Compound, Symmetry, Method, Real part of the dielectric function at 633 nm, Imaginary part of the dielectric constant at a wavelength of 633 nm
Mg2Ir, Cmcm, r²SCAN, -1.7, 19